{"compound": "sapphire (Al2O3)", "system": "Zn–Zr complex (Zn_Al–Zr_Al), minimum-energy configuration at every charge state", "method": "DFT (r2SCAN)", "remark": "the supercell may bias an open shell's anisotropy; not checked against measurements", "min eig(Pij), elastic dipole tensor, q = -1, EF − E_VBM = 0 (positive for expansion) [eV]": 20.2, "P2 (principal elastic dipole components ordered P1 ≤ P2 ≤ P3, positive = expansive), q = -1, EF = E_VBM [eV]": 31.1, "elastic dipole tensor, max. principal value (q = -1, EF at VBM, > 0 for expansion) [eV]": 35.3}
{"compound": "sinoite (Si2N2O)", "system": "Co interstitial defect (Co_i), in the lowest-energy configuration along its migration path", "method": "DFT (r2SCAN)", "remark": "a rival form or path lies close; the supercell may bias an open shell's anisotropy; not checked against measurements", "min eig(Pij), elastic dipole tensor, q = +1, EF − E_VBM = 0 (positive for expansion) [eV]": -7.4, "P2 (principal elastic dipole components ordered P1 ≤ P2 ≤ P3, positive = expansive), q = +1, EF = E_VBM [eV]": -6.3, "elastic dipole tensor, max. principal value (q = +1, EF at VBM, > 0 for expansion) [eV]": -3.6}